molybdenum oxide tetrachloride (I4)
functional: hybrid DFT (HSE06)
calculated band gap: 2.21 eV

Li4OI2 (I4/mmm)
functional: DFT-PBE
E_f: -1.47 eV/atom

Na3In3Te2Se4 (R3m)
functional: DFT-PBEsol
E_f: -0.69 eV/atom

LiFe2F6 (C2), element: Li
functional: r2SCAN+U
average Li binding energy: 3.53 eV/atom
average voltage for complete lithium deintercalation: 3.53 V
volume change upon lithium uptake relative to the lithium-free structure: 3.5 %
energy above competing phases after complete Li removal: 18 meV per atom
average voltage for full Li extraction: 3.53 V